First-principles data

Compound  Space group  System  Theory  Remark  Conduction band minimum below the vacuum level [eV]
orthorhombic VIn2O5(001) surface  Cmcm  15.4 Å film  r2SCAN+D3(BJ)-ATM  -  5.17
orthorhombic In5As2Sb3(100) surface  Imm2  9.0 Å film  HISS  -  3.71
rhombohedral AlCdAsSe(11-20) surface  R3m  6.2 Å film  TASK  -  3.73
Mg2BN2Br  -  slab cut parallel to the (010) plane, about 10 Å thick  HISS  -  2.36
Ga4In2Te5Se  -  Se_{Te} (q = 0) center (site 5 of 5) in a sheet, 36-atom cell  r²SCAN  doubtful  3.54
Bi2O2ClBr  -  atomically thin sheet, under -2% of biaxial strain in its plane  WC  doubtful  4.49
Sb3AsS6  -  atomically thin sheet  HSE  doubtful: it relaxed to a cell whose proportions differ from the given one's by over 8%  4.26
BaOsF6  R-3m  (11-20) surface, 7.5 Å film  HISS  -  4.14
tetragonal AlGaSb2(110) surface  I-42d  17.4 Å film  HISS+SOC  -  3.90
Cs3TaO4  I-42m  (100) surface, 6.1 Å film  r²SCAN  -  0.48
monoclinic Mo3W2S9Se  Cm  atomically thin sheet, 1 layer  r2SCAN+D3(BJ)  doubtful  4.10
monoclinic Sn5SrTe6(010) surface  C2/m  13.5 Å film  GGA-PBEsol  -  4.34
orthorhombic CuGe2As3(100) surface  Imm2  4.0 Å film  r²SCAN  -  4.33
AlLiP2S6  -  Pb_{P} center in a sheet, 1 in 8  PBEsol+D3(BJ)  -  6.07
NaCuZrTe3  Pnma  (100) surface, 14.7 Å film  HISS  -  3.35
orthorhombic GdSr2O4(100) surface  Pbam  6.1 Å film  r²SCAN  -  4.77